## gas-phase dissociative electron attachment e⁻ + Mg(NH2)(NEt2) → Mg(NH2) + NEt2⁻
PBE0-D3(BJ)//ωB97X-D3(BJ) results
remark: not checked against measurements
thermodynamic threshold energy at 0 K: 2.26 eV

## a free-standing (100) film of 6 cation layers cut from body-centred tetragonal (P42/mnm) GaN, indexed on a 5.5 × 5.5 × 3.2 Å cell, 2×1 cell, with 2 HF taken up on each face per 35 Å² cell
LDA on r2SCAN+rVV10 geometries results
remark: not checked against measurements; sensitive to the arrangement of H
magnitude of the vacuum-level offset between the two faces: 0.00 eV

## NiAl in Pm-3m, step (edge ∥ [011]) on the (100) surface (Al termination), unreconstructed, one layer high, from the vicinal (5 -1 1) surface with terraces 10.1 Å wide, second lowest-energy edge termination in PBEsol at midway chemical potentials, whose least coordinated atom is Al with 6 neighbours, stoichiometric, mean over the Al atoms with 9 neighbours within 2.98 Å
DFT-PBEsol results
outward relaxation perpendicular to the vicinal surface relative to the bulk-terminated position: -0.05 Å
mean bond-length relaxation (d − d_bulk)/d_bulk: -0.7 %

## neutral Mn atom interacting with a neutral As atom in vacuum, lowest electronic state found, spin-unrestricted
scalar-relativistic r2SCAN results
⟨S²⟩ at 0.6 Å: 0.00
⟨S²⟩ at 0.7 Å: 0.00
⟨S²⟩ at 0.8 Å: 2.00
⟨S²⟩ at 0.9 Å: 2.00
⟨S²⟩ at 1 Å: 2.01
⟨S²⟩ at 1.1 Å: 0.43

## the product complex of the gas-phase ligand exchange WCl6 + AlI3 → WCl5I + AlClI2, singlet
PBE0-D3(BJ)//ωB97X-D3(BJ) results
remark: not checked against measurements
relative enthalpy ΔH at 298 K (isolated reactants taken as zero): -60.6 kJ mol⁻¹

## polar orthorhombic (Pca21) ZrO2 with Sc on 3.12% of the cation sites and Cl on 1.56% of the anion sites, stress-free, one quasi-random Zr31ScO63Cl cell, single domain, axis 1 the long one and 3 along the polarization as counted from fluorite
DFT-r2SCAN results
remark: not checked against measurements
d33: -2.3 pm/V
d31: -4.5 pm/V
d32: -3.1 pm/V
d15: -4.5 pm/V
d24: 8.5 pm/V
effective piezoelectric coefficient d33,f of a clamped film along c: -4.42 pm/V

## hydroxylated α-Al2O3(0001) (15.3 bridging OH/nm²), band of the C-C stretch of CH bonded to two C and Hf (mixed with the bend of CH bonded to two C and Hf; the 2nd highest in wavenumber of 4 such; 2 modes per cell) at the reacting site after the step O-H* + Hf(MeCp)2Me(OMe) → O-Hf(MeCp)2(OMe)* + CH4, 1.4 nm² cell
r2SCAN+rVV10 results
remark: not checked against measurements; the product may have lower forms
absolute IR intensity A per cell (E-field perpendicular to the surface): 0.9 km/mol

## gaseous SiMeF2, name: difluoro(methyl)silicon
CCSD(T)//ωB97X-D3(BJ) results
EA_adiab: 1.62 eV

## adsorbate-free Ru (0001) facet, O atom (bonded to H and C) of intact adsorbed tBuCOOH, coverage 0.99 per nm²
r2SCAN+rVV10 results
d(O–H): 1.00 Å
d(O–C): 1.31 Å
vertical distance above the highest heavy atom of the adsorbate-free surface: 3.1 Å

## neutral Pd atom interacting with a neutral Te atom in vacuum, lowest electronic state found, classical scattering by the repulsive part of the potential, by centre-of-mass energy
scalar-relativistic MP2 results
remark: not checked against measurements
momentum-transfer cross section at 100 eV: 5.31 Å²

## neutral K atom interacting with a neutral Cu atom in vacuum, lowest electronic state found, relative to the separate atoms
scalar-relativistic r2SCAN results
remark: not checked against measurements
interatomic potential at 0.5 Å: 1048.1 eV
interatomic potential at 0.6 Å: 556.0 eV
interatomic potential at 0.7 Å: 306.3 eV
interatomic potential at 0.8 Å: 180.0 eV
interatomic potential at 0.9 Å: 111.6 eV
interatomic potential at 1 Å: 71.13 eV

## gas-phase dissociation Ni(CO)3(NMe3) → Ni(CO)3 + NMe3
r2SCAN-D4//ωB97X-D3(BJ) results
remark: not checked against measurements
bond dissociation energy at 0 K: 0.95 eV

## a-Si2N2O, one H2 molecule, at one cell's bottleneck, in a ring of 6 Si, 2 N and 4 O atoms, centred 1.97 Å from the nearest atom of the undisturbed glass, closest contact H to O 2.13 Å
rev-vdW-DF2 on r2SCAN+rVV10 geometries results
remark: not checked against measurements; a learned potential made the glass
permeation activation energy E_P (maximum along the most favorable pathway through the glass, measured from the free gas): 1.09 eV
activation energy for diffusion, from the most stable site to the top of the easiest path through the glass: 1.29 eV

## HfZrO4 in Pc, N-for-O substitution, polar orthorhombic phase, Hf and Zr in alternate (001) planes, charge 0, spin 1/2, on the O site with 2 Hf and 1 Zr at a mean 2.11 Å, about C1 symmetry, nucleus: Zr with 6 O at 2.04 to 2.29 Å and 1 N at 2.20 Å, 2.2 Å from the atom with the most spin
DFT-HSE06 results
remark: this charge is never the stable one; the isotropic part is numerically unsure by about 3 MHz; the isotropic part lacks core polarization
⁹¹Zr principal hyperfine coupling constant of smallest magnitude: 9.46 MHz
intermediate-magnitude principal value of the ⁹¹Zr hyperfine tensor: 11.1 MHz
A(⁹¹Zr) principal value (largest in magnitude): 11.7 MHz

## gas-phase abstraction CuCl + H → Cu + HCl
ωB97X-D3(BJ) results
length of the new hydrogen–chlorine bond in the second reaction product: 1.28 Å
Mayer bond order between the newly bonded H and Cl atoms in the second product: 0.99

## gaseous LaH2(NH2), name: amidodihydridolanthanum
binary-encounter-Bethe (BEB) theory on Hartree-Fock orbitals with an ωB97M-V threshold results
remark: not checked against measurements; Hartree-Fock's electronic state may differ from DFT's
Maxwellian EII rate coefficient at kT_e = 2 eV: 7.6e-16 m³/s
Maxwellian EII rate coefficient at kT_e = 3 eV: 4.7e-15 m³/s
Maxwellian EII rate coefficient at kT_e = 5 eV: 2.3e-14 m³/s
Maxwellian EII rate coefficient at kT_e = 10 eV: 9e-14 m³/s